Computed values

Compound	Symmetry	Method	Result
tetragonal AgIn3As2Te2	No. 115	r²SCAN+rVV10	B0 52 GPa
monoclinic Cd2(C4H3O2N2)2(C2O4)·2H2O	No. 14	r²SCAN+rVV10	density 2.70 g/cm³; ΔE vs. competing phases 128 meV atom⁻¹; atomisation energy per atom 4.90 eV/atom